Relaxed structures from a DFT study of Mn substituting for Ti at the coincidence interface of C54 TiSi2(001) with Si-terminated 3C-SiC(111)

They can include metastable forms and reference structures, such as a clean host or a free molecule. Learned potentials proposed many of the starting structures, and made any amorphous part.

A periodic cell (C28MnSi70Ti20, net moment 2.2 μB), relaxed in r2SCAN with the first 23 atoms held:
119
Lattice="7.1153 4.1324 0 -7.1577 4.1324 0 -0.29 -1.2874 25.1803" pbc="T T T"
Si -1.06 2.913 21.237
Si 0.956 5.28 21.221
Si -0.024 -0.039 21.256
Si 2.013 2.316 21.264
Si -4.133 3.515 21.3
Si 4.022 4.667 21.301
Si -2.12 5.855 21.264
C 3.356 1.147 21.791
C 0.277 1.771 21.862
C -2.76 2.281 21.937
C -5.852 2.922 21.937
C 5.426 3.492 21.93
C 2.333 4.121 21.936
C -0.731 4.649 21.858
Ti -1.344 1.059 23.666
Si -1.376 4.418 23.725
Si 1.046 -0.406 23.824
Si 0.933 2.021 23.757
Si 5.71 2.688 23.832
Si -3.173 2.805 23.844
Si 2.775 3.618 23.831
Ti 0.907 5.341 23.764
Ti 3.352 1.139 23.972
Ti 0.067 4.506 0.627
Si -2.319 3.013 0.747
Ti -4.605 4.479 0.749
Ti 4.752 4.522 0.743
Si 0.127 1.765 0.781
Si 2.486 5.974 0.761
Si 0.01 7.246 0.805
Si 2.396 3.084 0.897
Si -2.266 5.933 0.898
Ti 0.095 0.376 2.931
Si 2.485 1.741 2.93
Si -2.236 1.755 2.926
Si -4.73 3.119 2.927
Si 0.033 3.125 2.869
Si 4.812 3.146 2.934
Ti -2.306 4.475 2.916
Ti 2.44 4.539 2.932
Si 0.102 5.888 2.879
Si -1.124 1.055 5.042
Ti 1.268 2.456 5.034
Si -1.063 3.871 5.037
Ti -1.119 6.58 5.044
Ti -3.477 2.466 5.053
Si -5.826 3.83 5.063
Si 3.666 3.845 5.058
Si -3.524 5.197 5.059
Si 1.217 5.201 5.07
Ti -1.115 2.464 7.143
Si 1.258 1.034 7.159
Ti 3.658 2.468 7.206
Si -3.474 3.873 7.201
Si 1.302 3.851 7.161
Si 6.067 3.86 7.167
Si -1.196 5.189 7.194
Si 3.6 5.203 7.166
Ti 1.228 6.587 7.257
Si 0.184 1.906 9.183
Si -2.327 3.084 9.298
Ti 0.104 4.516 9.303
Ti 4.829 4.534 9.258
Si 2.411 3.123 9.375
Ti -4.703 4.523 9.4
Si 2.517 5.877 9.36
Si -2.278 5.983 9.388
Si -0.091 7.222 9.431
Si 0.466 0.575 11.168
Mn -2.252 4.487 11.221
Si -2.462 1.645 11.395
Si 3.109 1.977 11.412
Si -0.051 3.129 11.441
Si -4.35 3.099 11.515
Si 0.048 5.666 11.539
Ti 2.364 4.446 11.629
Ti 5.412 3.325 11.771
Si 0.019 -0.068 13.71
Si 2.042 2.284 13.658
Si -1.014 2.91 13.705
Si 4.078 4.715 13.697
Si -2.116 5.709 13.677
Si -4.151 3.47 13.787
Si 0.914 5.304 13.775
C 5.399 3.44 14.245
C 0.333 1.704 14.32
C 2.339 4.098 14.251
C -2.726 2.327 14.365
C -5.835 2.897 14.425
C -0.729 4.646 14.415
C -3.805 5.237 14.393
Si 0.32 1.71 16.227
Si -2.745 2.312 16.247
Si 5.396 3.471 16.189
Si 2.335 4.086 16.202
Si -5.828 2.902 16.282
Si -0.739 4.663 16.273
Si -3.796 5.256 16.26
C -1.387 1.111 16.83
C 3.696 2.91 16.83
C 0.642 3.487 16.843
C 1.669 0.539 16.886
C -4.45 1.71 16.855
C -2.435 4.078 16.885
C -0.412 6.442 16.867
Si -1.394 1.121 18.737
Si 3.696 2.909 18.743
Si 0.633 3.485 18.737
Si -0.415 6.455 18.75
Si 1.673 0.546 18.77
Si -4.444 1.715 18.752
Si -2.441 4.083 18.765
C -1.079 2.894 19.349
C -0.029 -0.042 19.371
C 1.992 2.332 19.363
C -4.133 3.472 19.389
C 4.032 4.667 19.389
C 0.961 5.266 19.356
C -2.096 5.865 19.365

A periodic cell (C28MnSi70Ti20, net moment 2.2 μB), relaxed in r2SCAN with the first 23 atoms held:
119
Lattice="7.1153 4.1324 0 -7.1577 4.1324 0 -0.29 -1.2874 25.1803" pbc="T T T"
Si -1.06 2.913 21.237
Si 0.956 5.28 21.221
Si -0.024 -0.039 21.256
Si 2.013 2.316 21.264
Si -4.133 3.515 21.3
Si 4.022 4.667 21.301
Si -2.12 5.855 21.264
C 3.356 1.147 21.791
C 0.277 1.771 21.862
C -2.76 2.281 21.937
C -5.852 2.922 21.937
C 5.426 3.492 21.93
C 2.333 4.121 21.936
C -0.731 4.649 21.858
Ti -1.344 1.059 23.666
Si -1.376 4.418 23.725
Si 1.046 -0.406 23.824
Si 0.933 2.021 23.757
Si 5.71 2.688 23.832
Si -3.173 2.805 23.844
Si 2.775 3.618 23.831
Ti 0.907 5.341 23.764
Ti 3.352 1.139 23.972
Ti 0.053 4.491 0.627
Si -2.335 2.999 0.745
Ti 4.739 4.51 0.741
Si 0.115 1.752 0.785
Ti -4.617 4.467 0.751
Si 2.474 5.961 0.763
Si -0.004 7.233 0.805
Si 2.384 3.074 0.898
Si -2.279 5.921 0.899
Ti 0.067 0.358 2.933
Si -2.264 1.743 2.923
Si 2.451 1.725 2.932
Si -4.761 3.101 2.928
Si 0.005 3.108 2.871
Si 4.785 3.13 2.931
Ti -2.333 4.459 2.916
Ti 2.409 4.525 2.936
Si 0.077 5.874 2.884
Si -1.166 1.023 5.039
Ti 1.231 2.429 5.041
Si -1.099 3.848 5.036
Si -3.56 5.167 5.05
Ti -1.165 6.554 5.049
Ti -3.508 2.435 5.057
Si -5.865 3.791 5.067
Si 3.631 3.815 5.053
Si 1.175 5.177 5.083
Ti -1.134 2.431 7.132
Si 1.199 0.995 7.156
Ti 3.601 2.438 7.194
Si -3.536 3.828 7.187
Si 1.264 3.821 7.179
Si 6.019 3.847 7.182
Si -1.23 5.184 7.203
Si 3.551 5.16 7.165
Ti 1.167 6.563 7.285
Mn 4.739 4.491 9.142
Si 0.166 1.831 9.189
Si -2.35 3.061 9.214
Ti 0.03 4.466 9.324
Si 2.456 5.78 9.336
Si 2.36 3.077 9.37
Ti -4.741 4.48 9.406
Si -2.37 5.949 9.376
Si -0.166 7.313 9.446
Si -2.467 1.58 11.236
Si 0.556 0.514 11.294
Si 3.04 1.954 11.42
Si 0.013 3.034 11.43
Ti -2.278 4.33 11.359
Si -4.467 2.945 11.484
Si 0.126 5.675 11.542
Ti 2.345 4.41 11.62
Ti 5.401 3.272 11.686
Si 0.064 -0.049 13.69
Si 2.058 2.288 13.669
Si -1.009 2.951 13.705
Si 4.084 4.724 13.66
Si -2.094 5.742 13.711
Si -4.103 3.482 13.757
Si 0.937 5.308 13.786
C 5.43 3.467 14.21
C 0.34 1.727 14.316
C -2.707 2.322 14.349
C 2.361 4.101 14.255
C -5.798 2.911 14.411
C -0.703 4.669 14.44
C -3.788 5.25 14.408
Si 0.33 1.722 16.225
Si -2.733 2.312 16.238
Si 5.414 3.486 16.181
Si 2.351 4.091 16.201
Si -5.808 2.912 16.274
Si -0.721 4.673 16.287
Si -3.784 5.261 16.268
C -1.375 1.119 16.827
C 3.715 2.918 16.827
C 0.657 3.493 16.849
C 1.679 0.547 16.886
C -4.437 1.716 16.852
C -2.423 4.08 16.884
C -0.397 6.455 16.863
Si -1.387 1.126 18.736
Si 3.707 2.913 18.742
Si 0.642 3.489 18.74
Si -0.406 6.463 18.748
Si 1.679 0.55 18.77
Si -4.437 1.72 18.751
Si -2.434 4.085 18.765
C -1.072 2.897 19.349
C -0.023 -0.037 19.372
C 2 2.336 19.362
C -4.127 3.476 19.388
C 4.038 4.671 19.389
C 0.968 5.27 19.355
C -2.088 5.867 19.363

A periodic cell (C28MnSi70Ti20, net moment 2.5 μB), relaxed in r2SCAN with the first 23 atoms held:
119
Lattice="7.1153 4.1324 0 -7.1577 4.1324 0 -0.29 -1.2874 25.1803" pbc="T T T"
Si -1.06 2.913 21.237
Si 0.956 5.28 21.221
Si -0.024 -0.039 21.256
Si 2.013 2.316 21.264
Si -4.133 3.515 21.3
Si 4.022 4.667 21.301
Si -2.12 5.855 21.264
C 3.356 1.147 21.791
C 0.277 1.771 21.862
C -2.76 2.281 21.937
C -5.852 2.922 21.937
C 5.426 3.492 21.93
C 2.333 4.121 21.936
C -0.731 4.649 21.858
Ti -1.344 1.059 23.666
Si -1.376 4.418 23.725
Si 1.046 -0.406 23.824
Si 0.933 2.021 23.757
Si 5.71 2.688 23.832
Si -3.173 2.805 23.844
Si 2.775 3.618 23.831
Ti 0.907 5.341 23.764
Ti 3.352 1.139 23.972
Ti 0.068 4.498 0.625
Si -2.318 3.006 0.746
Ti -4.603 4.472 0.749
Ti 4.752 4.514 0.746
Si 0.128 1.759 0.782
Si 2.487 5.967 0.76
Si 0.011 7.236 0.805
Si 2.397 3.076 0.899
Si -2.264 5.924 0.897
Ti 0.107 0.363 2.927
Si -2.227 1.745 2.925
Si 2.494 1.73 2.933
Si -4.716 3.107 2.927
Si 0.042 3.112 2.867
Si 4.827 3.133 2.936
Ti -2.295 4.465 2.918
Ti 2.453 4.526 2.934
Si 0.116 5.878 2.877
Si -1.113 1.024 5.029
Ti 1.272 2.435 5.04
Si -1.049 3.862 5.037
Ti -1.102 6.557 5.05
Ti -3.465 2.446 5.059
Si -5.815 3.81 5.051
Si 3.677 3.816 5.061
Si -3.511 5.181 5.063
Si 1.225 5.176 5.072
Ti -1.108 2.438 7.112
Si 1.29 1.011 7.152
Ti 3.679 2.444 7.227
Si 1.33 3.834 7.18
Si 6.085 3.822 7.164
Si -3.448 3.86 7.199
Si -1.166 5.167 7.232
Si 3.618 5.171 7.161
Ti 1.257 6.564 7.245
Si 0.198 1.899 9.121
Mn 0.154 4.468 9.206
Ti 4.874 4.511 9.25
Si -2.304 3.057 9.255
Si 2.528 5.83 9.329
Si 2.454 3.119 9.384
Ti -4.695 4.501 9.413
Si -2.284 5.958 9.424
Si -0.045 7.185 9.438
Si 0.423 0.635 11.129
Si 0.099 3.179 11.326
Si -2.41 1.665 11.404
Si 3.059 1.973 11.44
Ti -2.2 4.353 11.393
Si 0.089 5.631 11.417
Si -4.4 2.974 11.503
Ti 2.405 4.457 11.622
Ti 5.414 3.306 11.754
Si 0.01 -0.055 13.687
Si 2.039 2.294 13.659
Si -1.083 2.946 13.679
Si 4.07 4.735 13.711
Si 0.922 5.316 13.75
Si -2.128 5.752 13.726
Si -4.137 3.481 13.78
C 2.333 4.107 14.249
C 0.305 1.735 14.27
C 5.393 3.468 14.252
C -2.749 2.33 14.402
C -5.837 2.915 14.404
C -0.721 4.672 14.41
C -3.818 5.253 14.417
Si 0.304 1.727 16.204
Si 5.39 3.488 16.195
Si 2.328 4.097 16.2
Si -2.759 2.319 16.264
Si -5.834 2.913 16.27
Si -0.738 4.675 16.27
Si -3.806 5.267 16.273
C -1.392 1.124 16.833
C 3.692 2.923 16.835
C 0.637 3.494 16.839
C 1.654 0.551 16.877
C -4.463 1.719 16.86
C -2.439 4.089 16.888
C -0.417 6.454 16.864
Si -1.396 1.129 18.738
Si 3.693 2.917 18.745
Si 0.629 3.489 18.735
Si -0.418 6.462 18.748
Si 1.664 0.553 18.765
Si -4.452 1.721 18.754
Si -2.443 4.09 18.766
C -0.033 -0.037 19.373
C 1.988 2.337 19.362
C -1.081 2.9 19.35
C -4.138 3.479 19.387
C 4.029 4.674 19.39
C 0.956 5.27 19.357
C -2.098 5.871 19.366

A periodic cell (C28MnSi70Ti20, net moment 3.3 μB), relaxed in r2SCAN with the first 23 atoms held:
119
Lattice="7.1153 4.1324 0 -7.1577 4.1324 0 -0.29 -1.2874 25.1803" pbc="T T T"
Si -1.06 2.913 21.237
Si 0.956 5.28 21.221
Si -0.024 -0.039 21.256
Si 2.013 2.316 21.264
Si -4.133 3.515 21.3
Si 4.022 4.667 21.301
Si -2.12 5.855 21.264
C 3.356 1.147 21.791
C 0.277 1.771 21.862
C -2.76 2.281 21.937
C -5.852 2.922 21.937
C 5.426 3.492 21.93
C 2.333 4.121 21.936
C -0.731 4.649 21.858
Ti -1.344 1.059 23.666
Si -1.376 4.418 23.725
Si 1.046 -0.406 23.824
Si 0.933 2.021 23.757
Si 5.71 2.688 23.832
Si -3.173 2.805 23.844
Si 2.775 3.618 23.831
Ti 0.907 5.341 23.764
Ti 3.352 1.139 23.972
Ti 0.045 4.461 0.622
Si -2.34 2.975 0.74
Ti -4.623 4.438 0.744
Ti 4.732 4.481 0.741
Si 0.11 1.723 0.779
Si 2.465 5.934 0.76
Si -0.006 7.201 0.8
Si 2.379 3.041 0.892
Si -2.283 5.889 0.895
Ti 0.08 0.318 2.922
Si -2.254 1.7 2.919
Si 2.468 1.683 2.924
Si -4.748 3.064 2.92
Si 0.02 3.066 2.861
Si 4.798 3.091 2.926
Ti -2.321 4.419 2.915
Ti 2.428 4.481 2.924
Si 0.089 5.828 2.871
Si -1.162 0.949 5.028
Ti -3.511 2.361 5.046
Ti 1.232 2.351 5.029
Si -5.861 3.731 5.048
Si 3.634 3.739 5.048
Si -1.097 3.762 5.032
Ti -1.152 6.478 5.03
Si -3.555 5.1 5.053
Si 1.184 5.095 5.051
Ti -1.139 2.337 7.132
Si 1.262 3.738 7.149
Si 1.226 0.915 7.164
Ti 3.625 2.357 7.199
Si 6.052 3.748 7.151
Si -3.515 3.754 7.196
Si -1.206 5.074 7.169
Si 3.572 5.083 7.151
Ti 1.209 6.471 7.221
Si 0.146 1.738 9.191
Si -2.363 2.933 9.248
Si 2.342 3.004 9.348
Ti 0.047 4.362 9.304
Ti 4.785 4.353 9.255
Si 2.459 5.722 9.327
Ti -4.739 4.394 9.407
Si -2.316 5.79 9.355
Si -0.119 7.052 9.373
Si 0.36 0.385 11.24
Si -2.503 1.52 11.386
Si 3.115 1.95 11.369
Si -0.004 2.991 11.439
Ti -2.3 4.244 11.397
Si -4.488 2.888 11.49
Si 0.032 5.577 11.487
Mn 5.334 3.116 11.631
Ti 2.338 4.36 11.644
Si 0.021 0.007 13.699
Si 2.037 2.34 13.66
Si -1.037 3.006 13.717
Si 4.098 4.776 13.701
Si -2.103 5.812 13.701
Si -4.112 3.521 13.757
Si 0.917 5.355 13.766
C 2.351 4.152 14.238
C 0.321 1.777 14.316
C 5.416 3.521 14.279
C -2.725 2.376 14.389
C -5.822 2.959 14.391
C -0.716 4.726 14.44
C -3.804 5.302 14.391
Si 0.317 1.756 16.228
Si 5.402 3.521 16.212
Si 2.339 4.125 16.197
Si -2.745 2.352 16.261
Si -5.823 2.945 16.268
Si -0.731 4.714 16.288
Si -3.797 5.299 16.26
C -1.384 1.156 16.846
C 3.699 2.949 16.835
C 0.647 3.527 16.846
C 1.669 0.577 16.88
C -4.452 1.748 16.852
C -2.434 4.12 16.889
C -0.403 6.487 16.877
Si -1.392 1.148 18.744
Si 3.697 2.932 18.745
Si 0.636 3.508 18.74
Si 1.673 0.568 18.768
Si -4.446 1.738 18.752
Si -2.44 4.108 18.767
Si -0.409 6.481 18.755
C -0.027 -0.02 19.375
C 1.993 2.351 19.364
C -1.077 2.917 19.352
C -4.132 3.492 19.388
C 4.032 4.688 19.39
C 0.963 5.285 19.359
C -2.093 5.886 19.366

A periodic cell (C28MnSi70Ti20, net moment 2.4 μB), relaxed in r2SCAN with the first 23 atoms held:
119
Lattice="7.1153 4.1324 0 -7.1577 4.1324 0 -0.29 -1.2874 25.1803" pbc="T T T"
Si -1.06 2.913 21.237
Si 0.956 5.28 21.221
Si -0.024 -0.039 21.256
Si 2.013 2.316 21.264
Si -4.133 3.515 21.3
Si 4.022 4.667 21.301
Si -2.12 5.855 21.264
C 3.356 1.147 21.791
C 0.277 1.771 21.862
C -2.76 2.281 21.937
C -5.852 2.922 21.937
C 5.426 3.492 21.93
C 2.333 4.121 21.936
C -0.731 4.649 21.858
Ti -1.344 1.059 23.666
Si -1.376 4.418 23.725
Si 1.046 -0.406 23.824
Si 0.933 2.021 23.757
Si 5.71 2.688 23.832
Si -3.173 2.805 23.844
Si 2.775 3.618 23.831
Ti 0.907 5.341 23.764
Ti 3.352 1.139 23.972
Ti 0.081 4.527 0.616
Si -2.305 3.033 0.74
Ti -4.592 4.498 0.735
Ti 4.76 4.541 0.731
Si 2.495 5.994 0.747
Si 0.132 1.787 0.768
Si 0.021 7.266 0.793
Si 2.406 3.101 0.886
Si -2.256 5.95 0.886
Ti 0.106 0.403 2.907
Si -2.226 1.777 2.904
Si 2.496 1.764 2.909
Si -4.721 3.146 2.904
Si 0.045 3.153 2.85
Si 4.828 3.172 2.912
Ti -2.296 4.5 2.901
Ti 2.451 4.564 2.905
Si 0.112 5.912 2.858
Si -1.1 1.1 5.014
Ti -3.456 2.515 5.021
Ti 1.288 2.498 5.007
Si -5.805 3.884 5.025
Si -1.044 3.92 5.012
Si 3.681 3.882 5.018
Si -3.501 5.242 5.035
Si 1.248 5.242 5.034
Ti -1.096 6.626 5.017
Si 1.286 1.086 7.139
Ti -1.086 2.514 7.103
Si 1.322 3.899 7.125
Si 6.095 3.914 7.137
Si 3.639 5.244 7.104
Ti 3.691 2.515 7.163
Si -3.459 3.918 7.178
Si -1.171 5.249 7.164
Ti 1.238 6.647 7.184
Si 0.207 1.956 9.146
Si -2.253 3.145 9.25
Ti 4.843 4.574 9.208
Si 2.557 6 9.215
Si 2.438 3.175 9.277
Ti 0.122 4.588 9.262
Ti -4.667 4.599 9.406
Si -2.28 6.011 9.383
Si -0.088 7.266 9.381
Si 0.473 0.619 11.137
Mn 2.522 4.646 11.121
Si -2.428 1.702 11.379
Si 0.183 3.215 11.383
Ti -2.208 4.442 11.388
Si 2.944 2.184 11.481
Si -4.441 3.048 11.463
Si 0.302 5.717 11.568
Ti 5.428 3.332 11.748
Si 0.023 -0.08 13.715
Si 2.063 2.258 13.717
Si -1.053 2.912 13.693
Si 4.015 4.69 13.677
Si -2.1 5.725 13.741
Si -4.137 3.46 13.79
Si 0.935 5.236 13.805
C 5.39 3.45 14.24
C 0.316 1.695 14.312
C 2.335 4.055 14.336
C -2.75 2.294 14.376
C -5.827 2.872 14.415
C -3.794 5.211 14.438
C -0.722 4.629 14.453
Si 0.307 1.7 16.229
Si 5.389 3.467 16.198
Si 2.333 4.06 16.239
Si -2.758 2.291 16.258
Si -5.826 2.884 16.282
Si -0.738 4.643 16.298
Si -3.792 5.232 16.29
C -1.394 1.099 16.84
C 1.661 0.524 16.89
C -4.456 1.694 16.876
C 3.702 2.888 16.857
C 0.636 3.466 16.871
C -2.436 4.055 16.907
C -0.415 6.433 16.87
Si -1.397 1.113 18.743
Si 1.667 0.537 18.773
Si -4.448 1.708 18.761
Si 3.7 2.897 18.755
Si 0.628 3.472 18.75
Si -2.442 4.07 18.777
Si -0.416 6.448 18.752
C -0.032 -0.049 19.376
C 1.991 2.323 19.37
C -1.081 2.883 19.361
C -4.137 3.466 19.397
C 4.03 4.659 19.397
C 0.958 5.258 19.362
C -2.093 5.855 19.373

A periodic cell (C28MnSi70Ti20, net moment 3 μB), relaxed in r2SCAN with the first 23 atoms held:
119
Lattice="7.1153 4.1324 0 -7.1577 4.1324 0 -0.29 -1.2874 25.1803" pbc="T T T"
Si -1.06 2.913 21.237
Si 0.956 5.28 21.221
Si -0.024 -0.039 21.256
Si 2.013 2.316 21.264
Si -4.133 3.515 21.3
Si 4.022 4.667 21.301
Si -2.12 5.855 21.264
C 3.356 1.147 21.791
C 0.277 1.771 21.862
C -2.76 2.281 21.937
C -5.852 2.922 21.937
C 5.426 3.492 21.93
C 2.333 4.121 21.936
C -0.731 4.649 21.858
Ti -1.344 1.059 23.666
Si -1.376 4.418 23.725
Si 1.046 -0.406 23.824
Si 0.933 2.021 23.757
Si 5.71 2.688 23.832
Si -3.173 2.805 23.844
Si 2.775 3.618 23.831
Ti 0.907 5.341 23.764
Ti 3.352 1.139 23.972
Ti 0.058 4.488 0.625
Si -2.329 2.998 0.745
Ti -4.611 4.462 0.745
Ti 4.746 4.506 0.743
Si 0.121 1.75 0.781
Si 2.48 5.959 0.76
Si 0.004 7.228 0.803
Si 2.39 3.066 0.896
Si -2.273 5.914 0.897
Ti 0.091 0.352 2.926
Si -2.241 1.736 2.925
Si 2.481 1.718 2.927
Si -4.736 3.093 2.922
Si 0.027 3.1 2.868
Si 4.812 3.124 2.931
Ti -2.308 4.452 2.917
Ti 2.436 4.516 2.931
Si 0.099 5.864 2.878
Si -1.132 1.012 5.038
Ti 1.261 2.411 5.036
Si -1.074 3.831 5.04
Si 3.654 3.797 5.049
Ti -1.131 6.536 5.046
Ti -3.491 2.428 5.056
Si -5.83 3.796 5.055
Si -3.54 5.149 5.06
Si 1.207 5.16 5.066
Ti -1.115 2.412 7.143
Si 3.61 5.164 7.148
Si 1.258 0.976 7.17
Ti 3.661 2.422 7.206
Si -3.49 3.832 7.218
Si 1.289 3.796 7.157
Si 6.08 3.817 7.163
Si -1.207 5.143 7.195
Ti 1.217 6.547 7.248
Si 0.161 1.813 9.19
Ti 4.801 4.462 9.238
Si -2.285 3.024 9.263
Ti 0.098 4.454 9.299
Si 2.491 5.776 9.319
Si 2.397 3.08 9.354
Mn -4.713 4.48 9.376
Si -2.295 5.91 9.41
Si -0.146 7.152 9.423
Si 0.499 0.488 11.217
Si -2.508 1.636 11.364
Si 3.077 1.965 11.419
Si 0.052 3.068 11.423
Ti -2.271 4.322 11.406
Si -4.502 3.044 11.456
Si 0.075 5.657 11.512
Ti 2.35 4.417 11.593
Ti 5.386 3.303 11.77
Si 0.02 -0.035 13.7
Si 2.041 2.313 13.663
Si -1.041 2.965 13.694
Si 4.063 4.745 13.69
Si -2.112 5.757 13.732
Si -4.126 3.509 13.76
Si 0.921 5.324 13.773
C 5.398 3.479 14.247
C 0.319 1.743 14.301
C 2.338 4.121 14.263
C -2.735 2.347 14.37
C -5.821 2.93 14.398
C -0.715 4.683 14.438
C -3.811 5.27 14.412
Si 0.314 1.734 16.219
Si 5.395 3.497 16.193
Si 2.334 4.104 16.206
Si -2.751 2.329 16.25
Si -5.823 2.924 16.269
Si -0.732 4.684 16.287
Si -3.8 5.276 16.272
C -1.388 1.133 16.831
C 3.698 2.929 16.836
C 0.644 3.502 16.85
C 1.663 0.558 16.883
C -4.454 1.728 16.856
C -2.435 4.095 16.888
C -0.408 6.466 16.866
Si -1.394 1.134 18.738
Si 3.697 2.92 18.746
Si 0.633 3.494 18.74
Si -0.413 6.469 18.749
Si 1.669 0.557 18.769
Si -4.447 1.727 18.753
Si -2.441 4.094 18.767
C -0.03 -0.031 19.373
C 1.992 2.341 19.364
C -1.079 2.904 19.351
C -4.134 3.482 19.389
C 4.031 4.677 19.39
C 0.961 5.275 19.357
C -2.094 5.875 19.365

A slab (C28MnSi70Ti20, net moment 1.6 μB), relaxed in r2SCAN with the first 23 atoms held:
119
Lattice="7.1153 4.1324 0 -7.1577 4.1324 0 0 0 36.32" pbc="T T F"
Si 2.013 2.316 14.02
Si -1.06 2.913 13.993
Si 0.956 5.28 13.977
Si -2.12 5.855 14.02
Si -0.066 8.226 14.012
Si -4.133 3.515 14.056
Si 4.022 4.667 14.057
C -3.802 5.279 14.547
C 0.277 1.771 14.618
C -0.731 4.649 14.614
C -2.76 2.281 14.693
C 5.426 3.492 14.686
C 2.333 4.121 14.692
C 1.263 7.054 14.693
Ti -1.344 1.059 16.422
Si 0.933 2.021 16.514
Si -1.376 4.418 16.481
Ti 0.907 5.341 16.52
Si -3.173 2.805 16.6
Si 2.775 3.618 16.587
Si -6.112 3.726 16.58
Si -1.448 6.82 16.588
Ti -3.806 5.271 16.728
Si 2.006 2.318 6.502
Si -1.057 2.916 6.504
Si -4.112 3.499 6.5
Si 4.035 4.677 6.501
Si 0.969 5.273 6.504
Si -2.089 5.854 6.5
Si -0.063 8.226 6.503
C 0.304 1.733 7.103
C -2.753 2.316 7.102
C 5.397 3.494 7.097
C 2.332 4.092 7.099
C -0.728 4.682 7.11
C -3.79 5.271 7.101
C 1.302 7.046 7.101
Si 0.304 1.729 9.001
Si -2.756 2.318 8.999
Si 5.394 3.498 8.995
Si 2.331 4.09 8.997
Si -0.733 4.682 9.002
Si -3.792 5.273 8.999
Si 1.302 7.044 9
C -1.395 1.134 9.616
C 3.695 2.912 9.617
C 0.629 3.503 9.614
C -2.433 4.091 9.619
C -5.487 4.682 9.621
C 2.664 5.857 9.62
C -0.396 6.454 9.614
Si -1.398 1.134 11.506
Si 3.695 2.909 11.511
Si 0.625 3.494 11.5
Si -2.439 4.093 11.511
Si -5.484 4.683 11.516
Si 2.671 5.859 11.511
Si -0.405 6.46 11.501
C 1.986 2.336 12.121
C -1.083 2.905 12.113
C -4.131 3.482 12.143
C 0.964 5.272 12.117
C -2.089 5.87 12.121
C -0.07 8.229 12.126
C 4.029 4.672 12.152
Ti -0.23 3.203 18.56
Si -0.167 0.466 18.718
Si -2.611 1.713 18.681
Ti -4.9 3.178 18.682
Ti 4.454 3.22 18.68
Si 2.184 4.675 18.694
Si -0.289 5.941 18.739
Si 2.1 1.775 18.828
Si -2.561 4.63 18.831
Si -0.265 1.815 20.804
Si -0.195 4.582 20.809
Ti -2.601 3.166 20.851
Ti 2.148 3.231 20.851
Si -4.969 4.565 20.864
Si 4.58 4.582 20.866
Si 2.088 5.944 20.859
Si -2.635 5.969 20.866
Ti -0.247 7.336 20.863
Ti 0.969 1.136 22.968
Si -1.364 2.538 22.981
Si 3.364 2.52 22.972
Si -3.824 3.862 22.989
Si 0.917 3.87 22.974
Si 5.687 3.871 22.985
Ti -1.419 5.257 22.975
Ti 3.333 5.271 22.992
Si 0.989 6.662 22.978
Ti -1.405 1.127 25.11
Si 0.981 2.549 25.087
Si -6.193 3.851 25.108
Si -1.475 3.857 25.123
Si 3.315 3.859 25.089
Ti -3.783 5.271 25.108
Ti 0.926 5.272 25.111
Si -1.388 6.655 25.123
Si -3.756 2.532 25.151
Si -0.08 0.581 27.179
Si 2.089 1.773 27.208
Ti 4.461 3.127 27.224
Si 2.126 4.57 27.181
Si -2.599 1.704 27.289
Ti -4.955 3.194 27.349
Ti -0.247 3.194 27.276
Si -2.599 4.579 27.31
Si -0.316 5.896 27.275
Mn 2.2 3.19 29.144
Si 0.242 7.474 29.133
Si -4.173 4.966 29.277
Si 2.455 5.629 29.301
Ti -2.427 2.996 29.42
Ti -1.783 5.96 29.445
Si -0.075 1.793 29.494
Si 4.639 4.448 29.503
Si 0.025 4.16 29.795
